Simulation summary

Calculations on Hf3ZrN4 (Pm-3m) with DFT (PBEsol) yield a ΔEf of -1.98 eV per atom.

With DFT (PBEsol), we obtain for NbTa (P4/nmm) a ΔEf of 0.00 eV per atom.

With MACE-MPA-0 (machine-learned potential), we obtain for Ga3BSb4 (R3m) a ΔEf of 0.09 eV per atom.

Calculations on Sn2Ag3Ni3 (Pmm2) with r2SCAN meta-GGA yield a ΔEf of 0.12 eV per atom.

With DFT (PBEsol), we obtain for V2Nb3N5 (I4/mmm) a ΔEf of -1.17 eV per atom.

Calculations on TaNa3Se4 (I-43m) with DFT (PBEsol) (remark: doubtful: it includes the strain energy of another functional's geometry) yield a ΔEf of -0.92 eV per atom.

Calculations on cubic K2SeBr6 (Fm-3m) with DFT (PBE) yield a ΔEf of -0.99 eV per atom.

Calculations on K2AlBZrO6 (R3m) with DFT (PBE) yield a ΔEf of -2.58 eV per atom.

Calculations on NiMnFe (P3m1) with PET-OMat-S (machine-learned potential) yield a ΔEf of 0.04 eV per atom.

Calculations on Pt4Ni4Ge3Si5 (Pm) with RPBE (remark: doubtful: it includes the strain energy of another functional's geometry) yield a ΔEf of -0.46 eV per atom.

With PBE+D3, we obtain for Ge3Si (P3m1) a ΔEf of 0.03 eV per atom.

Calculations on Ag2Na (Fd-3m) with MACE-MPA-0 (machine-learned potential) yield a ΔEf of -0.11 eV per atom.

Calculations on TiZr2HfN4 (Pmm2) with DFT (PBEsol) yield a ΔEf of -1.87 eV per atom.

With r2SCAN meta-GGA, we obtain for a sheet of TiTe2 (remark: doubtful: it includes the strain energy of another functional's geometry) a ΔEf of -0.80 eV per atom.

Calculations on Ti2GeO6 (C2) with DFT (PBE) yield a ΔEf of -2.56 eV per atom.

With SevenNet-l3i5 (machine-learned potential), we obtain for Cu3Te2Se (P-6m2) a ΔEf of -0.05 eV per atom.

Calculations on TiMoAl4 (Amm2) with MACE-MPA-0 (machine-learned potential) yield a ΔEf of -0.31 eV per atom.

Calculations on GaTlSSe (P-6m2) with r²SCAN+D3(BJ) yield a ΔEf of -0.46 eV per atom.

Calculations on MnCoNi6 (P4/mmm) with DFT (PBE) yield a ΔEf of -0.06 eV per atom.

With SevenNet-0 (machine-learned potential), we obtain for HfZr2O6 (P-3m1) a ΔEf of -3.38 eV per atom.

With DFT (PBE), we obtain for Zr2Pb3O7 (I4/mmm) a ΔEf of -2.20 eV per atom.

Calculations on Cd5Hg3Te8 (Pm) (Pm order with 50% unlike pairs) with vdW-DF-cx (remark: doubtful: it includes the strain energy of another functional's geometry) yield a ΔEf of -0.23 eV per atom.

In the lab, Mg2Ge (Fm-3m) shows a formation enthalpy of -27.53 kcal/mol, or -0.3979 eV/atom (298 K). Calculations on antifluorite Mg2Ge with r2SCAN meta-GGA yield a ΔEf of -0.34 eV per atom.

Calculations on Mo3Nb (P2/m) with PET-OMAD-S (machine-learned potential) yield a ΔEf of -0.06 eV per atom.

Calculations on SnZnN2 (P-6m2) with DFT-LDA yield a ΔEf of 0.52 eV per atom.

With PBE+D3(BJ), we obtain for LiNa5Se6 (P-62m) (remark: doubtful: it includes the strain energy of another functional's geometry) a ΔEf of -0.83 eV per atom.

Calculations on InAlSb2 (R3m) with DFT-LDA yield a ΔEf of -0.10 eV per atom.

With MACE-MPA-0 (machine-learned potential), we obtain for AuRb2SbI6 (P4/mmm) a ΔEf of -0.86 eV per atom.

With DFT (PBE), we obtain for cubic perovskite ZrPbO3 a ΔEf of -2.44 eV per atom.

As measured, HfO2 (phase not stated) has a formation enthalpy of -1113.7 kJ/mol. Calculations on anatase HfO2 with DFT (PBE) (remark: doubtful: it includes the strain energy of another functional's geometry) yield a ΔEf of -3.45 eV per atom.

Calculations on CGe4Si7 (Cm) with DFT-LDA (remark: doubtful: it includes the strain energy of another functional's geometry) yield a ΔEf of 0.19 eV per atom.

With PET-OMat-S (machine-learned potential), we obtain for NbSnBi (Cc) a ΔEf of -0.04 eV per atom.